DFT results

SiHCl3 adsorbed on methylated amorphous SiO<sub>2</sub> with 2.8 Si-CH<sub>3</sub>/nm² and 1.4 OH/nm² (model of SiOCH) (supercell area of 1.45 nm²) was studied in HSE06-D3(BJ)//r2SCAN+rVV10 (remark: not checked against measurements; one patch of a glass that a learned potential made; the slab may have a lower form), where its ΔE<sub>ads</sub> for the molecularly adsorbed state (negative = stable) equals -0.63 eV. The reaction BH3(g) → BH2* + H* (dissociative adsorption; BH2 goes to the Sb atom and H to the Si atom) at the two atoms of one dimer (bare Si and bare Sb) on clean Si(001)-2×1 (2.36 nm² cell) was studied in r2SCAN+rVV10 (remark: this method missed its lab check on barriers; a higher saddle may lie on the way; the adsorbed state is at another site), where its E<sub>a</sub> (relative to the adsorbed state) equals 1.61 eV.